transition-state theory on HSE06-D3(BJ)//r2SCAN+rVV10 run on a-SiO2 slab with 4.1 surface OH per nm², reaction O-H* + HfCl4 → O-HfCl3* + HCl at a full inhibitor layer of 2,2,6,6-tetramethyl-3,5-heptanedione (enol) (bound by Hthd + OH* → C11H19O2* + H2O; 1.4 per nm²), less one molecule per cell,, 1.45 nm² cell, gas at 10 Pa (remark: not checked against measurements; one patch of a glass that a learned potential made; the slab has a lower form; with estimated vibrations) finished: lg(r_net / s⁻¹) per site, competing pathways excluded, T = 150 °C = 4.2, lg(r_net / s⁻¹) per site, competing pathways excluded, T = 250 °C = 4.1, lg(r_net / s⁻¹) per site, competing pathways excluded, T = 350 °C = 4.1
r²SCAN run on amorphous InGaZnO_x (In/Ga/Zn molar ratio 5/1/3), O atom (bonded to 2 In and 2 Zn; 3.48 Å from the defect) at an O vacancy holding one H (charge +1; as H on metal; the missing O was bonded to 3 In and 1 Zn; nearest metals In at 2.0 Å, In at 2.2 Å, Zn at 2.2 Å, In at 2.7 Å and In at 3.5 Å) (remark: such values missed their lab check; a learned potential made the glass; the sign means little, as η is near 1) finished: C_Q(¹⁷O) = 3.31 MHz, asymmetry parameter of the nuclear quadrupole interaction = 0.96
PBEsol (partly with r2SCAN force constants) + T-matrix run on corundum (Al2O3), Fe_{Al} defect, neutral, 5 unpaired electrons (remark: not checked against measurements; leaves out scattering by the defect's spin or reorientation) finished: resonance frequency for phonon scattering = 5.6 THz
HSE06 on r2SCAN+rVV10 geometries run on HfO2:Zr in the polar orthorhombic phase at 50% cation substitution, the dopants filling adjacent (100) cation planes in turn, stress-free, Hf16Zr16O64 cell, uniform polarization reversal through the tetragonal structure (remark: not checked against measurements) finished: ferroelectric switching barrier = 58.7 meV per formula unit
r²SCAN run on HfO2 in the monoclinic P21/c phase, clamped to the polar phase's (001) plane at -2% biaxial strain, in its own lowest orientation (remark: not checked against measurements) finished: shortest pseudocubic lattice parameter = 4.929 angstrom, intermediate pseudocubic lattice constant = 5.142 angstrom, maximum pseudocubic lattice parameter = 5.362 angstrom
r²SCAN run on a-InGaZnO4 (low density, 4.75 g/cc), O atom (neighbours Ga at 1.92 Å (which has 3 O), Zn at 2.03 Å (4 O), In at 2.23 Å (5 O), In at 2.33 Å (5 O); 2.68 Å from the defect) at interstitial H (charge -1; as H on metal; nearest metals Ga at 1.6 Å, In at 2.2 Å, Zn at 3.5 Å, Zn at 3.8 Å and In at 4.0 Å) (remark: such values missed their lab check; a learned potential made the glass; usually not the lowest form at this charge) finished: C_Q(¹⁷O) = -3.18 MHz, asymmetry parameter of the nuclear quadrupole interaction = 0.65
ωB97M-V//r2SCAN+rVV10 run on ZrCl4/hexagonal La2O3(0001) (clean), coverage 0.83 per nm², intact (remark: not checked against measurements) finished: adsorption energy (negative if bound) = -2.99 eV
r2SCAN+rVV10 run on Mo(CO)6 on rutile-phase SnO2(110) bearing 4.7 singly coordinated OH and 4.7 bridging OH per nm², coverage 0.78 per nm², intact finished: minimum nonbonded O(ads)···H(surf) distance = 2.41 angstrom
transition-state theory on rev-vdW-DF2//r2SCAN+rVV10 (no better than guessing on published processes) run on clean TiN(100) versus amorphous SiO2 with a surface OH density of 4.1 per nm², initial uptake of tetrakis(dimethylamido)molybdenum after the inhibitor butanethiol (100 Pa; a full layer wherever it stays), precursor at 10 Pa (remark: this method missed its lab check on sticking probabilities; first steps on ideal surfaces, not a film's selectivity; one patch of a glass that a learned potential made; the slab has a lower form; this approach missed its lab check on selectivity; uptake on SiO2 may be too high; uptake on TiN(100) may be too low) finished: log₁₀ of the uptake-rate ratio of TiN(100) to SiO2 at 150 °C = -82.3, log₁₀ of the uptake-rate ratio of TiN(100) to SiO2 at 250 °C = -68.6, log₁₀ of the uptake-rate ratio of TiN(100) to SiO2 at 350 °C = -59.3
PBEsol run on Al0.75Sc0.25N, layered hexagonal, buckling suppressed by constraint, La dopant on 16.7% of cation sites, clamped to the wurtzite phase's (0001) plane at -2% biaxial strain, one quasi-random Al28Sc12La8N48 cell (remark: not checked against measurements) finished: a lattice parameter = 3.300 angstrom, unit-cell edge c = 5.328 angstrom
r2SCAN on r2SCAN+rVV10 geometries run on NH2/H-terminated Si(100)-(2×1) (one of each per dimer, all NH2 on the same side of the dimer row), surface Si atom (bonded to N and 2 Si, and to O of the adsorbate; 1.5 Å below the adsorbate-free surface's top heavy atom) beside reacted H2O2 (split into H2O (with no bond to the surface) and O (on Si)), coverage 0.85 per nm² (remark: other products may be lower) finished: ground-state q_Bader(Si) = 1.72 e, net Bader charge of the core-ionized silicon atom, core-hole charge included = 0.86 e
transition-state theory on ωB97M-V//r2SCAN+rVV10 run on amorphous Si3N4 film surface with NH2 and NH site densities of 4.3 and 4.3 nm⁻², respectively, trimethylamine adsorbed, 1.16 nm² cell, gas at 10 Pa (remark: not checked against measurements; one patch of a glass that a learned potential made; the slab has a lower form) finished: common logarithm of the fraction of sites occupied by the intact molecule at equilibrium at 250 °C, disregarding reactions = -6.7